orthorhombic P (space group Amm2), neutral Hᵢ center, 24-atom cell, μ_i = μ_i(pure element) by optB88-vdW (remark: doubtful: it includes the strain energy of another functional's geometry) -> defect formation enthalpy ΔH_f 0.57 eV
rhombohedral Nb₄Rh (space group R-3m), neutral Cᵢ center, 35-atom host supercell, Nb-rich regime by MACE-MPA-0 (machine-learned potential) -> defect formation enthalpy ΔH_f 0.07 eV
tetragonal ordered Hf₀.₅Ti₁.₅Cu (space group P4mm), neutral Hf_Cu center (13-fold site), 24-atom cell, μ_i = μ_i(pure element) by r2SCAN -> defect formation enthalpy ΔH_f 2.11 eV
monoclinic Pb₇Se₄Te₃ (space group Cm), neutral Se_Pb center (site 2 of 7), 42-atom cell, μ_i = μ_i(pure element) by HSE06 -> defect formation enthalpy ΔH_f 2.50 eV
orthorhombic ScPtGe (space group Pnma), neutral Scᵢ center, 24-atom cell, μ_i = μ_i(pure element) by optB88-vdW (remark: doubtful: it includes the strain energy of another functional's geometry) -> defect formation enthalpy ΔH_f 2.10 eV
monoclinic ordered Sn₀.₆Ge₀.₃Si₀.₁ (space group Cm), neutral V_Sn center (site 3 of 6), 30-atom cell, μ_i = μ_i(pure element) by r2SCAN -> defect formation enthalpy ΔH_f 1.52 eV
trigonal Ti₆GaSn₂ (space group P31m), neutral Cᵢ center, 27-atom cell, μ_i = μ_i(pure element) by r2SCAN -> defect formation enthalpy ΔH_f -0.61 eV
K4CdBr6 (space group R-3c), neutral Br vacancy, 44-atom cell, from the pure elements by r2SCAN -> defect formation enthalpy ΔH_f 3.48 eV